We ran r²SCAN+rVV10 with HSE06 band edges on a hexagonal ZnS(10-10) [4H polytype]/tetragonal Bi2O2Se(101) stack and found that its valence band offset of ZnS with respect to Bi2O2Se is -1.00 eV and its conduction band offset of ZnS with respect to Bi2O2Se is 1.49 eV.

We ran r²SCAN+rVV10 with HSE06 band edges on a hexagonal AlN(11-20)/monoclinic Nb2O5(100) stack and found that its valence band offset of AlN with respect to Nb2O5 is 0.665 eV and its conduction band offset of AlN with respect to Nb2O5 is 2.20 eV.

When D022 VAl3 in I4/mmm is calculated with DFT (r2SCAN), the net magnetic moment μ is 0.00 Bohr magnetons per atom.

We ran DFT (r2SCAN) on ditantalum silicide in P-62m, #189 and found that its net magnetic moment μ is 0.00 Bohr magnetons per atom.

We ran r²SCAN+rVV10 with HSE06 band edges on P-3m1 MgI2(01-11) on Pnma CsPbBr3(010) and found that its valence band offset of MgI2 with respect to CsPbBr3 is -0.306 eV and its conduction band offset of MgI2 with respect to CsPbBr3 is 2.17 eV.

When rutile RuO2(110) grown on cubic ScPt3(100) is calculated with r²SCAN+rVV10, the ideal work of separation is 3.05 J m⁻², the minimum interfacial distance is 2.07 Å and the contact potential difference Φ(RuO2) − Φ(ScPt3) is 0.843 eV.

When a fcc Au(111) contact to trigonal Mg3Nb6O11(0001) is calculated with r²SCAN+rVV10 with HSE06 band edges (remark: this method failed a lab check: a barrier's change between two metals on one substrate), the electron Schottky barrier is 0.795 eV and the hole Schottky barrier is 0.386 eV.

When hexagonal Co(10-11) grown on hexagonal AlN(10-10) is calculated with r²SCAN+rVV10, the minimum interfacial distance is 2.13 Å and the interface dipole potential step ΔV is 0.696 eV.

We ran r²SCAN+rVV10 with HSE06 band edges on a cubic Na2Se(111)/trigonal BaMg2Bi2(0001) stack and found that its valence band offset of Na2Se with respect to BaMg2Bi2 is -2.54 eV.

We ran r²SCAN+rVV10 with HSE06 band edges on Fm-3m Al(100) on Fm-3m RbI(100) (remark: this method failed a lab check: a barrier's change between two metals on one substrate) and found that its electron Schottky barrier is 2.37 eV and its hole Schottky barrier is 2.24 eV.

When the (001) surface plane of TiTa2InB4 in Pmmm, #47 is calculated with DFT (r2SCAN), the surface energy per unit area is 1.49 J m⁻².

We ran r²SCAN+rVV10 on 4H-CdBr2(0001) [4H polytype] grown on hexagonal MoTe2(0001) and found that its ideal work of separation is 0.218 J m⁻², its minimum interfacial distance is 3.80 Å and its interface dipole potential step ΔV is -0.0389 eV.